AlGaNaAsTe2 (Pmm2) by r²SCAN+rVV10 => theoretical density 4.54 g/cm³, signed distance to the hull of all other phases (positive above) 66 meV/atom, cohesive energy of the solid 3.28 eV atom⁻¹
ThPt3 (Pm-3m), (221) surface by r2SCAN meta-GGA => E_surf 1.5 J/m^2
Ru4Hg3SrO12 (C2/m) by r2SCAN meta-GGA => theoretical density 7.38 g/cm³, signed distance to the hull of all other phases (positive above) 62 meV/atom, cohesive energy of the solid 4.25 eV atom⁻¹, DOS at E_F 0.26 per eV per atom
Pt2Ta5 (I4/mmm) by r2SCAN meta-GGA => mean atomic volume 17 Å3/atom
WSn3Se5 (Pc) by the study of doping limits (r²SCAN+rVV10, against HSE06's band edges) => p-type doping limit above the VBM -0.11 eV, n-type doping limit (E_CBM − E_F) 0.25 eV
MgPtGa2 (Cmcm), (112) surface by r2SCAN meta-GGA => electron work function 4.2 eV
AlMnSi (P4/nmm), (111) surface by r2SCAN meta-GGA => E_surf 1.5 J/m^2
HfLi2Cl6 (R-3) by r²SCAN+D3 => calculated difference between the minimum direct gap and the fundamental band gap of the freestanding monolayer 0.05 eV, depth of the highest occupied state below the vacuum level in an isolated layer 8.52 eV, vacuum-level shift from one side of a freestanding layer to the other 0.00 eV, calculated ΔE_g (free-standing 1L − bulk) 0.23 eV, total magnetic moment per area of an isolated single layer 0 μB per nm²
Au2Ca3Ba3Si (P-62m) by r2SCAN meta-GGA => theoretical density 5.26 g/cm³, signed distance to the hull of all other phases (positive above) 95 meV/atom, cohesive energy of the solid 3.14 eV atom⁻¹, DOS at E_F 0.87 per eV per atom
V2W3O14 (R-3m) by r²SCAN+rVV10 => net spin moment 0.0 μB per atom
Ta2Sc7N11 (P4/mmm) by r²SCAN+rVV10 => E_form -1.8 eV atom⁻¹
Hf3B2Te (P63/mmc) by r2SCAN meta-GGA => E_form -0.8 eV atom⁻¹
Ti3CBi (Cmcm) by r²SCAN+rVV10 => net spin moment 0.0 μB per atom
AgZn2As2O8 (P-1) by r2SCAN meta-GGA => net spin moment 0.0 μB per atom
ZrPbO4 (Pc) by r2SCAN meta-GGA => net spin moment 0.0 μB per atom
SnPd6Mn3 (C2/m), (001) surface by r2SCAN meta-GGA => ΔE_ads of undissociated H2S at the r²SCAN level -0.35 eV
Ru3Ni2La (P6/mmm), (21-31) surface by r2SCAN meta-GGA => electron work function 4.0 eV
cubic ZrOS by r2SCAN meta-GGA => shear modulus 58 GPa, Young's modulus (Y) 154 GPa
AgPtMn2 (P4/mmm) by r2SCAN meta-GGA => K_0 124 GPa
Fe3As3O11 (P1) by r²SCAN+U => mean atomic volume 15 Å3/atom
L12 TiCo3 (Pm-3m) by GGA-PBEsol => E_form -0.3 eV atom⁻¹
Hf2B2O7 (Pnma) by HSE06 hybrid DFT => total (electronic + ionic) dielectric constant 13
TiLaKOF6 (P21) by HSE06 hybrid DFT => calculated minimum direct band gap 5.69 eV, calculated band gap with SOC 5.68 eV
Zr2HfO6 (P21/c) by r2SCAN meta-GGA => K_0 193 GPa